{"formula": "antiparallel bilayer HfS2 with AbC AcB stacking", "case": "in-plane lattice strained +2% along both axes, site letters run upward, cations lowercase and anions uppercase", "xc": "HSE06 on r2SCAN+rVV10 geometries", "remark": "not checked against measurements", "average electrostatic potential at the top-layer atoms relative to the bottom-layer atoms [mV]": 3.7}